{"compound": "HfO₂ in the tetragonal P42/nmc structure with Er replacing 6.25% of the cations, charge-balanced by vacancies on 1.56% of the O sites", "system": "Hf₃₀Er₂O₆₃ SQS supercell, one configuration, matched to the polar phase's (001) plane at 0% biaxial strain, own lowest-energy orientation", "method": "DFT (r2SCAN)", "remark": "not checked against measurements; the tetragonal cell is distorted, and is tetragonal only on average", "mean optical permittivity": 4.63}
{"compound": "F occupying the oxygen site in underdense a-InGaZnO₄ (ρ = 5.53 g cm⁻³)", "system": "O site originally coordinated by Ga (1.91 Å) and three Zn (2.01, 2.03 and 2.19 Å)", "method": "DD-PBE0", "remark": "a learned potential made the glass; not checked against measurements; one site in one model", "transition level below conduction band (+1/-1) [eV]": -0.05}
{"compound": "hydroxylated (1̄11) face of monoclinic-phase HfO₂ bearing 2.3 terminal and 2.3 bridging OH groups per square nanometer", "system": "surface O atom (bonded to 2 Hf, and to C of the adsorbate; 0.4 Å below the adsorbate-free surface's top heavy atom) beside reacted CF2 (split into CHF (with H from the slab, on O) and F (on Hf)), surface coverage 0.76 nm⁻²", "method": "r2SCAN+rVV10", "remark": "other products may be lower", "shortest bond length O-Hf [Å]": 2.23, "longest bond length O-Hf [Å]": 2.64, "bond length O-C (to the adsorbate) [Å]": 1.21}
{"compound": "Ta2V3Si", "space_group": "P63/mmc", "system": "r2SCAN structure", "method": "LAK + Boltzmann transport with a constant relaxation time", "remark": "the same calculation in r2SCAN missed its lab check on Hall coefficients for a constant mean free path", "ordinary weak-field Hall coefficient at 295 K (negative if electron-like) (field along a) [×10⁻¹⁰ m³/C]": 4.87, "ordinary weak-field Hall coefficient at 295 K (negative if electron-like) (field along c) [×10⁻¹⁰ m³/C]": -2.09, "ordinary weak-field Hall coefficient at 295 K (negative if electron-like) (averaged over directions) [×10⁻¹⁰ m³/C]": 2.55}
{"compound": "wurtzite ZnO with Y on 8.33% of the cation sites and compensating vacancies on 4.17% of the cation sites", "system": "stress-free, one quasi-random Zn42Y4O48 cell, single domain", "method": "DFT (r2SCAN)", "remark": "the same calculation in r2SCAN+rVV10 missed its lab check; uncertain, as one strain is very soft; functionals disagree widely", "piezoelectric constant d33 [pm/V]": 12.5}
{"compound": "free-standing (001) slab of tetragonal (P42/nmc) ZrO₂ with 8 cation layers", "system": "hkl for a 3.6 × 3.6 × 5.2 Å cell, adsorbate-free, in-plane cell optimized, areas quoted as cleaved", "method": "r2SCAN+rVV10", "remark": "not checked against measurements; the film left that phase as it relaxed, and what it became depends on the search", "effective coordination number in cation layer 1 (counted from the surface, mean of both faces)": 5.1, "effective coordination number in cation layer 2 (counted from the surface, mean of both faces)": 6.2, "effective coordination number in cation layer 3 (counted from the surface, mean of both faces)": 6.6, "effective coordination number in cation layer 4 (counted from the surface, mean of both faces)": 6.6}
{"compound": "Ta(CH3)(NH)Cl2 adsorbed on N-terminated ε-TaN(10-11)", "method": "r2SCAN+rVV10//rev-vdW-DF2", "remark": "the same calculation in rev-vdW-DF2 missed its lab check; some starts fell apart, so it may be short-lived", "formation energy (against Ta(s), CH4(g), HCl(g), NH3(g) and H2(g)) [eV]": -5.87}
{"compound": "theta-phase CuAl₂, (112)[11̄0] symmetric tilt GB, Al on Cu site", "system": "antisite areal density 1/0.83 nm⁻²", "method": "DFT (PBEsol)", "remark": "not checked against measurements", "segregation energy from a substitutional site in bulk CuAl2 (negative if bound) (most stable site) [eV]": -0.20}
{"compound": "wurtzite gallium nitride", "system": "W in an interstitial position, spin state with total moment 1 μB for defect charge +3 and 2 μB for defect charge +2, metastable form of the defect at charge +2", "method": "hybrid DFT (HSE06)", "mass-weighted displacement ΔQ between the charge states (+3/+2) [amu^½ Å]": 3.86, "largest displacement of an atom between the charge states (+3/+2) [Å]": 0.23}
{"compound": "(101) surface of α-cristobalite SiO₂ with a single-silanol density of 4.9 nm⁻²", "system": "C atom (in C4H11HfO3; bonded to 3 H and C; one of 2 alike) of the adsorbed product of the step O-Hf(OEt)3* + H2O → O-Hf(OH)(OEt)2* + EtOH (earlier: Hf(OEt)4 monomer binds at O-H and loses OEt as EtOH), surface coverage 0.61 nm⁻²", "method": "r2SCAN ΔSCF on r2SCAN+rVV10 geometries", "remark": "its lab check passed, but had no case like this; the product may have lower forms", "core-level C 1s binding energy (from the vacuum level of the adsorbate-free surface, calibrated to one measured line) [eV]": 290.25}
{"compound": "amorphous form of Ga₂O₃", "system": "O atom (bonded to 3 Ga at 1.83 to 1.92 Å), defect-free, melt-quenched sample 2", "method": "r2SCAN with semicore states", "remark": "such values missed their lab check; a learned potential made the glass", "quadrupole coupling C_Q of ¹⁷O [MHz]": 5.22}
{"compound": "clean ruthenium (0001) surface", "system": "reaction Ru(EtCp)2 → C14H17Ru* + H* (by C-H scission; Ru(EtCp)2 = bis(ethylcyclopentadienyl)ruthenium) at a full inhibitor layer of bis(dimethylamino)dimethylsilane (bound by SiMe2(NMe2)2 → SiC6H17N2* + ½ H2; 1.9 per nm²), 1.57 nm² surface unit cell, gas-phase pressure of 10 Pa", "method": "transition-state theory on optB88-vdW//r2SCAN+rVV10", "remark": "not checked against measurements; an unconfirmed saddle; assumes that the H is carried off; the inhibitors move aside, over an unknown barrier; with estimated vibrations", "log10 of the net rate per site in s⁻¹, ignoring competing reactions (150 °C)": 0.1, "log10 of the net rate per site in s⁻¹, ignoring competing reactions (250 °C)": -0.3, "log10 of the net rate per site in s⁻¹, ignoring competing reactions (350 °C)": -0.4}
{"compound": "clean molybdenum (110) surface", "system": "reaction SiMe3(NEt2) → SiMe3* + NEt2* (SiMe3(NEt2) = (diethylamino)trimethylsilane), supercell area of 1.12 nm²", "method": "optB88-vdW//r2SCAN+rVV10", "remark": "r2SCAN+rVV10 missed its lab check on barriers", "activation barrier (from the adsorbed state) [eV]": 0.83, "transition-state energy (relative to the separated reactants) [eV]": -0.21}
{"compound": "monoclinic P21/c Hf₀.₅Zr₀.₅O₂ with 12.5% cation-site Gd doping and 3.12% of O sites vacant for charge compensation", "system": "Hf₁₄Zr₁₄Gd₄O₆₂ SQS supercell, one configuration, matched to the polar phase's (111) plane at +2% biaxial strain, own lowest-energy orientation", "method": "r2SCAN+rVV10", "remark": "not checked against measurements", "shortest edge of the pseudocubic cell [Å]": 5.027, "middle edge of the pseudocubic cell [Å]": 5.159, "longest edge of the pseudocubic cell [Å]": 5.347}
{"compound": "aqueous conversion of [Fe(C2H6O7P2)(H2O)4] (octahedral, quintet, ligand bound by 2 phosphoryl O, protonated at alcohol O and phosphoryl O ×2) to [Fe(C2H6O7P2)(H2O)5] (octahedral, quintet, ligand bound by 1 phosphoryl O, protonated at alcohol O and phosphoryl O ×2)", "system": "balanced by liquid water; ligand, in any protonation state: 1-hydroxyethane-1,1-diphosphonate", "method": "PBE0-D3(BJ)/SMD//B3LYP-D4 with no outer waters", "remark": "not checked against measurements", "standard Gibbs energy change at 25 °C [kJ/mol]": 17.6}
{"compound": "gas-phase dissociation BH3(thf) → BH3 + THF", "system": "thf: tetrahydrofuran", "method": "B2GP-PLYP-D3(BJ)//ωB97X-D3(BJ)", "remark": "not checked against measurements", "bond dissociation energy at 0 K [eV]": 0.81}
{"compound": "amorphous In2O3", "system": "In atom (bonded to 6 O; 3.86 Å from the defect) at interstitial H (charge -1; as a hydroxyl; nearest metals In at 2.6 Å, In at 2.7 Å, In at 2.8 Å, In at 2.9 Å and In at 2.9 Å)", "method": "LAK on r2SCAN geometries", "remark": "such values missed their lab check, which had only other elements; a learned potential made the glass; it may ionize in a larger cell; metals trap two of the electrons, and in HSE06 such forms are almost never as stable as charge +1; includes a lasting rearrangement of the glass", "quadrupole coupling C_Q of ¹¹⁵In [MHz]": 124}
{"compound": "amorphous Si3N4 with 4.3 NH2 and 4.3 NH per nm²", "system": "etch step (*N)SiF3 + HF(g) + HF(g) → *NH + HF(g) + SiF4(g) (HF breaking the last Si-N back bond, with a second HF as the proton's relay; once the site has reacted with 2 HF; the site also has a dative bond to *NH2), at the Si that starts bonded to F at 1.61, F at 1.61, F at 1.63, N at 1.73 and N at 2.15 Å, whose 1.73 Å bond breaks, 1.16 nm² cell", "method": "HSE06-D3(BJ)//r2SCAN+rVV10", "remark": "one patch of a glass that a learned potential made; one site of one small amorphous model; the surface is metastable, as it has a lower form", "theoretical gap of the thin slab with its surface states (before the step) [eV]": 4.64, "highest occupied level of the slab (before the step, relative to vacuum) [eV]": -5.59, "lowest unoccupied level of the slab (before the step, relative to vacuum) [eV]": -0.95}
{"compound": "wurtzite Zn0.67Mg0.33O with Y on 8.33% of the cation sites and compensating vacancies on 4.17% of the cation sites", "system": "stress-free, one quasi-random Zn26Mg16Y4O48 cell, single domain", "method": "DFT (LDA)", "remark": "the same calculation in r2SCAN+rVV10 missed its lab check", "piezoelectric constant d33 [pm/V]": 23.5, "piezoelectric constant d31 [pm/V]": -10.8, "piezoelectric constant d15 [pm/V]": -14.1, "piezoelectric constant d33,f of a clamped film (along c) [pm/V]": 9.87}
{"compound": "tetragonal WSi₂ (tungsten disilicide)", "space_group": "I4/mmm", "system": "scandium on the tungsten sublattice at the (110) stacking fault, fault vector 1/4[11̄1]", "method": "DFT (r2SCAN)", "Bader charge of Sc (on the site nearest the fault plane) [e]": 1.28, "distance from Sc to its nearest atom (on the site nearest the fault plane) [Å]": 2.577, "Bader charge of Sc (far from the fault) [e]": 1.29, "distance from Sc to its nearest atom (far from the fault) [Å]": 2.605, "relaxation volume (far from the fault) [Å³]": 6.0}
{"compound": "free-standing (100) slab of tetragonal (P42/nmc) Hf₀.₅Zr₀.₅O₂ with 8 cation layers", "system": "bare slab biaxially strained by +3%, Hf and Zr on alternating cation planes, indices based on a 3.6 × 3.6 × 5.2 Å unit cell", "method": "one-shot HSE06 on r2SCAN+rVV10 orbitals and geometries", "remark": "this method missed its lab check; it may have no barrier to the lower form; only metastable; the k-mesh can miss a band edge", "ionisation energy (from the bulk band edge, mean of both faces) [eV]": 7.77}
{"compound": "amorphous 5:1:6 indium-gallium-zinc oxide", "system": "O atom (of a hydroxyl; neighbours Zn at 2.04 Å (which has 5 O), Zn at 2.09 Å (4 O), In at 2.22 Å (6 O); H at 1.011 Å; 1.01 Å from the defect) at an O vacancy holding two H (charge +2; as one H on metal and a hydroxyl; the missing O was bonded to 2 In and 1 Ga; nearest metals Ga at 1.7 Å, In at 2.1 Å, Zn at 3.2 Å, In at 3.3 Å and Zn at 3.4 Å)", "method": "DFT (r2SCAN)", "remark": "not checked against measurements; a learned potential made the glass; without the cell's charged background, about 0.2 eV higher per unit of positive charge; with the core hole its sign may differ", "initial-state O 1s binding-energy shift (relative to its element's mean in the defect-free film) [eV]": 0.86, "initial-state O 1s binding-energy shift (relative to the same atom without the defect) [eV]": 0.80}
{"compound": "adsorbed Cu5 cluster on Si₀.₅Ge₀.₅(100)-(2×1) with the dangling bond of each surface dimer atom saturated by one H", "system": "adsorption only, no surface reaction", "method": "r2SCAN+rVV10", "remark": "this method missed its lab check; rests on an intact structure that is metastable against reacting with the surface", "energy of the heaped or upright form less the flat-lying form [eV]": 0.20}
{"compound": "diamond cubic Si", "space_group": "Fd-3m", "system": "B on Si's site next to Pt on Si's site, charge 0, spin 1/2, about C3v symmetry, nucleus: Si with 4 Si at 2.35 to 2.38 Å, 7.83 Å from the atom with the most spin, mean of 3 alike", "method": "r2SCAN on HSE06 geometries", "remark": "the isotropic part lacks core polarization", "isotropic ²⁹Si hyperfine coupling a [MHz]": -6.21, "axial ²⁹Si hyperfine coupling b (A∥ = a + 2b) [MHz]": -1.32}